Calculated properties

crystal; space group; functional; result; observed
MgInGaTe4; P3m1; HSEsol; mean atomic volume 32.0 Å³/atom; -
Al₂Zn₃Sb₂Te₃; C2; r2SCAN+rVV10; calculated E_g 1.84 eV; -
NbBa₂TlO₆; R3̄; hybrid DFT (HSE06); formation energy -2.41 eV/atom; -
OsBiO₄; C2/c; r2SCAN+rVV10; "largest site-resolved magnetic moment 1.11 μ_B; μ_0M_s 0.00 T; energy of the lowest non-ferromagnetic order relative to the ferromagnetic state -211 meV per magnetic atom"; -
Ag₂Ra₅O₉; I4/mmm; DFT (r2SCAN); O p-orbital weight at the Fermi level E_F 75 %; -
Pt₃LiNa₂; P6₃/mmc; DFT (r2SCAN); incompressibility 88 GPa; -
Pb₈InRb₅; R3̄m; r2SCAN+rVV10; "elastic shear modulus 8 GPa; Young's modulus E 20 GPa"; -
CoKO₂; I4̄2d; r2SCAN+U+rVV10; μ_0M_s 0.00 T; -
Fe₅B₂; Cmmm; DFT (r2SCAN); "mass per unit volume 7.34 g/cm³; E_hull (compound itself excluded from the hull) 21 meV/atom; crystal binding energy relative to isolated atoms 5.29 eV/atom; total density of states (TDOS) at E_F 0.35 per eV per atom"; -
ZrCl2; Pnma; HSEsol; "calculated lowest direct bandgap 1.04 eV; mass per unit volume 3.74 g/cm³; E_hull (compound itself excluded from the hull) 60 meV/atom"; -
Hf4Sn3Te3S8; P3; hybrid DFT (HSE06); calculated E_g 0.30 eV; -
InPd₆Y; P4/mmm; DFT (PBE); mean atomic volume 17.1 Å³/atom; -
InKRb₂H₆; Fm3̄m; DFT (r2SCAN); magnetic moment per atom 0.00 μB/atom; -
P₈Cl; C2/m; r2SCAN+rVV10; incompressibility 29 GPa; -
Be₃MgKF₉; P6₃; r2SCAN0; mean atomic volume 13.1 Å³/atom; -
Sn₂FeF₇; Cmcm; r2SCAN+U+rVV10; magnetic moment per atom 0.00 μB/atom; -
LaKSiS₄; P2₁; DFT (r2SCAN); "mass per unit volume 3.01 g/cm³; E_hull (compound itself excluded from the hull) -49 meV/atom; crystal binding energy relative to isolated atoms 4.74 eV/atom"; LaKSiS4 (monoclinic): density 3.127 g/cm³ (single crystal, from X-ray cell)
YbCuTeF; P4/nmm; DFT (r2SCAN); formation energy -1.97 eV/atom; -
betaII-lithium iron orthosilicate; -; DFT (r2SCAN); "mass per unit volume 3.29 g/cm³; E_hull (compound itself excluded from the hull) 35 meV/atom; crystal binding energy relative to isolated atoms 5.36 eV/atom"; -
Ni₃Ca; R3̄m; DFT (r2SCAN); "largest site-resolved magnetic moment 0.52 μ_B; μ_0M_s 0.22 T; magnitude of the spin polarization at the Fermi level 53 %"; -
Pt₂PdI₆; P1̄; hybrid DFT (HSE06); calculated lowest direct bandgap 1.47 eV; -
Eu2Rh3IrAs4; P-4m2; DFT (r2SCAN); calculated E_g 0.00 eV; -
CrSr₂O₃; Imm2; r2SCAN+U; "largest site-resolved magnetic moment 2.78 μ_B; μ_0M_s 0.00 T; energy of the lowest non-ferromagnetic order relative to the ferromagnetic state -232 meV per magnetic atom"; -
HfYbO₃; Pnma; DFT (r2SCAN); magnetic moment per atom 0.00 μB/atom; -